Calculated properties

SrAg4Sb2 (space group R-3m), r2SCAN structure / PBEsol + Boltzmann transport with a constant relaxation time (remark: the same calculation in r2SCAN missed its lab check on Hall coefficients for a constant mean free path; the mean Hall coefficient's sign depends on the scattering that is assumed) / weak-field ordinary Hall coefficient at 295 K with the magnetic field along the a axis -15.9 ×10⁻¹⁰ m³/C / 295 K low-field ordinary Hall coefficient (B along c, electrons negative, holes positive) 24.3 ×10⁻¹⁰ m³/C / ordinary Hall coefficient R0 in the weak-field limit at 295 K, averaged over directions (negative for electron-like carriers) -2.52 ×10⁻¹⁰ m³/C
MgNi2P (space group Pnma), r2SCAN structure, axes c < b < a / LAK + Boltzmann transport with a constant mean free path (remark: the same calculation in r2SCAN missed its lab check; a component's sign depends on the scattering that is assumed; so anisotropic that a polycrystal's value can lie far from the mean) / weak-field ordinary Hall coefficient at 295 K with the magnetic field along the a axis 0.949 ×10⁻¹⁰ m³/C / low-field Hall coefficient R0 for H ∥ b at T = 295 K 2.49 ×10⁻¹⁰ m³/C / 295 K low-field ordinary Hall coefficient (B along c, electrons negative, holes positive) -3.50 ×10⁻¹⁰ m³/C / ordinary Hall coefficient R0 in the weak-field limit at 295 K, averaged over directions (negative for electron-like carriers) -0.018 ×10⁻¹⁰ m³/C